Compound	Symmetry	Theory	Calculated energy band gap [eV]
NbPtMo₂Se₈	Pmm2	rVV10	0.00